- rock salt LiI: the RPA on a second structure type (on r²SCAN's orbitals) RPA relative energy of the zinc-blende phase -12 meV/atom